First-principles data

According to hybrid DFT (HSE06), a Si atom (bonded to 4 O at 1.60 to 1.64 Å; 6.0 Å from the defect's centre; 3.5 Å into the amorphous SiO2 from the interface) at interstitial H (charge +1; 0.1 Å into the amorphous SiO2 from the interface) in a stack of SiO₂/4H-SiC(112̄0) system with nitrogen incorporation (remark: one small model of the interface) has an intrinsic-atomic-orbital (IAO) charge of Si (ground state) of 1.86 e.